Computed values

DFT (r2SCAN) gives C3Ta4 (space group R3m) (remark: metallic, and in good metals electrons carry most of the heat) a Wiedemann–Franz estimate of κ_e at T = 300 K of 11 W/(m K), a Pugh ratio (K/G) of 1.72, a v_l of 6.02 km/s, a transverse sound velocity of 3.45 km/s, a mean acoustic wave velocity of 3.83 km/s, a θ_D of 494 K and a lower limit of lattice thermal conductivity of 1.3 W/(m K).